DFT results

Task: estimate the r²SCAN result for the interstitial-substitutional C-O pair, with O replacing Ir and displaced from the ideal lattice site, in cubic iridium (Ir) (space group #225) (supercell: 108 sites, separation: 2.68 Å, shared host neighbors: none, Ir neighbors: 5 for C, 3 for O).
Answer: displacement of O off the lattice site 1.15 Å

Task: estimate the r²SCAN result for the O-O pair (O off-centre on a vacant Ni site) in NiAl (space group Pm-3m) (CsCl type structure, 108-site supercell, 2.64 Å apart, on lattice sites 2.86 Å apart, sharing no host neighbours, one O beside 1 Ni and 4 Al, one O beside 4 Al).
Answer: displacement of O off the lattice site (the higher of its 2 distinct values) 1.42 Å and shortest O-Al distance 1.92 Å